Calculated properties

## Ru(PF3)3(a) → Ru(PF3)2(a) + PF3(a), RuAl(110), Al/Ru termination
harmonic transition-state theory on r²SCAN+rVV10//rev-vdW-DF2 results
remark: the same calculation in rev-vdW-DF2 missed its lab check on barriers; a pose with a barely broken bond is lower; the slab's lower magnetic state isn't used
log₁₀(k_−1/s⁻¹), reverse step, per site with θ = 1 for each reacting adsorbate, T = 300 °C: 4.8

## the reaction CHC* → CH* + C* on Al/Cu-terminated θ-CuAl2(101)
harmonic transition-state theory on r²SCAN+rVV10//rev-vdW-DF2 results
remark: the same calculation in rev-vdW-DF2 missed its lab check on barriers; the surface itself rearranges; the saddle has no imaginary mode on a rigid slab
log₁₀(k_−1/s⁻¹), reverse step, per site with θ = 1 for each reacting adsorbate, T = 300 °C: 6.3

## reaction CH3OH* + F* → CH3O* + HF* on Ru(0001) precovered with 11.8 F per nm², cell cross-section 1.02 nm^2
harmonic transition-state theory on RPBE//rev-vdW-DF2 results
remark: an adsorbed state may be short-lived; only an estimate, as no saddle converged
log₁₀(k_−1/s⁻¹), reverse step, per site with θ = 1 for each reacting adsorbate, T = 300 °C: 3.1

## reaction RhCp(CO)2* + O* → RhCp(CO)* + CO2* on Rh(100)
harmonic transition-state theory on r²SCAN+rVV10//rev-vdW-DF2 results
remark: the same calculation in rev-vdW-DF2 missed its lab check on barriers; a ligand is bound by another atom than usual; an adsorbate's ring lies on the surface, and has nearly left its metal; only an estimate, as no saddle converged
log₁₀(k_−1/s⁻¹), reverse step, per site with θ = 1 for each reacting adsorbate, T = 300 °C: 4.0

## splitting of molecularly adsorbed I2 into 2 I adatoms on Co/Si-terminated CoSi2(110)
harmonic transition-state theory on rev-vdW-DF2 results
remark: this method missed its lab check on barriers; no saddle, as the path falls straight to the products; a reactant or product has no intact minimum
log₁₀(k_−1/s⁻¹), reverse step, per site with θ = 1 for each reacting adsorbate, T = 300 °C: -3.4

## reaction Ir(C2H4)2(acac)* → Ir(CH3C(O)CHC(CH2)O)(C2H4)2* + H* on Ir(100), acac: acetylacetonate
harmonic transition-state theory on rev-vdW-DF2 results
remark: this method missed its lab check on barriers; a bond is so stretched that an adsorbate may be little more than its pieces; it probably has a faster way to split
log₁₀(k_−1/s⁻¹), reverse step, per site with θ = 1 for each reacting adsorbate, T = 300 °C: -0.7

## the reaction MoCpCl2* → MoCpCl* + Cl* on Mo(110)
harmonic transition-state theory on RPBE//rev-vdW-DF2 results
remark: an adsorbate's ring lies on the surface, and has nearly left its metal; the saddle has no imaginary mode on a rigid slab; the saddle is mainly another motion than the bond's breaking
log₁₀(k_−1/s⁻¹), reverse step, per site with θ = 1 for each reacting adsorbate, T = 300 °C: 5.9

## the reaction SiH2I2* → SiH2I* + I* on Ni/Si-terminated NiSi(111) precovered with 6.9 Cl per nm², 1.16 nm² cell
harmonic transition-state theory on RPBE//rev-vdW-DF2 results
remark: the barrier may be too low, as DFT didn't follow the whole path
log₁₀(k_−1/s⁻¹), reverse step, per site with θ = 1 for each reacting adsorbate, T = 300 °C: 0.6
base-10 logarithm of the reaction probability per incident gas molecule at 300 °C, if not blocked by the layer: -25.4